Simulation summary

ordered SrRu2Si1.5Ge0.5 (No. 38), at 10 GPa | DFT-r2SCAN | wavenumber of the lowest-lying optical phonon at the Brillouin zone centre (negative if imaginary) 131.5 1/cm
ordered In0.25Al0.75Sb (No. 115) | PET-OMAD-S (machine-learned potential) | atomic volume 30.4 Å³/atom
ordered In0.4Ga0.2Al0.4Sb (No. 119) | DD-r2SCANH+SOC | calculated VBM–CBM gap 0.80 eV
BaCuGe2 (No. 166), on the lattice of BaPdGe2 | DFT-r2SCAN | mean magnitude of the group velocity on the Fermi surface 5.734 10⁵ m/s | direction-averaged ωp 4.167 eV | ab-plane unscreened plasma frequency 4.585 eV | free-carrier plasma energy in the c direction 3.169 eV | orientation-averaged ρλ product 17.24 10⁻¹⁶ Ω m² | resistivity–mean free path product in the basal plane 14.65 10⁻¹⁶ Ω m²
BaMn2Sb2 (No. 139), +3% uniaxial strain along [100] | MS-B86bl (remark: not the ground state) | magnetic moment 1.59 Bohr magnetons per atom
WCu5 (No. 155) | DFT (LDA) (remark: doubtful: it includes the strain energy of another functional's geometry) | ΔHf 0.36 eV/atom
LiPS (P21/m) | rVV10 | wavenumber of the lowest-lying optical phonon at the Brillouin zone centre (negative if imaginary) 79.09 1/cm
Tl2Sn2S3 (No. 12) | DFT-r2SCAN (remark: doubtful) | me* 0.24 m0